First-principles data

1. Rh2Si (Pnma), randomly placed Si atoms on Rh sites, 6.2 per 100 lattice sites, or 9% of the Rh sites: LDA on PBEsol geometries (remark: the perfect host distorts too) electronic density of states at the Fermi energy, N(EF) 0.53 states/(eV atom)
2. Pd2Si (No. 189), freestanding (0001) thin film (t = 0.55 nm), 3 atomic planes, top and bottom Pd/Si-terminated and truncated 1.75 Å above the next Pd/Si plane: PBEsol on rescaled r²SCAN geometries electronic density of states at the Fermi energy, N(EF) 0.792 states/(eV atom)
3. WSi2 (No. 139), free-standing [100] nanowire (d = 1.65 nm), W17Si34 per period, 51 atoms in total: PBEsol on rescaled r²SCAN geometries (remark: functionals differ widely on its moments) electronic density of states at the Fermi energy, N(EF) 0.574 states/(eV atom)
4. PtSi (Pnma), randomly placed Si vacancies, 3.0 per 100 lattice sites, or 6% of the Si sites: DFT (PBEsol) (remark: the perfect host distorts too) electronic density of states at the Fermi energy, N(EF) 0.24 states/(eV atom)
5. TiSi (No. 62), random distribution of titanium vacancies, Ti-site fraction 6%, overall site fraction 3.1/100: LDA on PBEsol geometries electronic density of states at the Fermi energy, N(EF) 0.48 states/(eV atom)
6. VAl3 (No. 139), random distribution of aluminum vacancies, D022 structure, 6.2 per 100 lattice sites, or 8% of the Al sites, begun with parallel moments: LDA on PBEsol geometries (remark: a cell changed shape, which a film might not allow) electronic density of states at the Fermi energy, N(EF) 0.68 states/(eV atom)
7. TiSi2 (No. 63), free-standing [001] nanowire (d = 0.55 nm), Ti2Si4 per period, 6 atoms in total: RPBE on rescaled r²SCAN geometries electronic density of states at the Fermi energy, N(EF) 0.592 states/(eV atom)
8. NbAs (No. 109), freestanding (001) thin film (t = 0.59 nm), thickness: 4 atomic layers, termination: asymmetric (Nb on top), adsorbate: O (ordered, top side only), coverage: 8.3 atoms/nm²: r2SCAN meta-GGA density of states at the Fermi energy per conductor atom 0.343 states/(eV atom)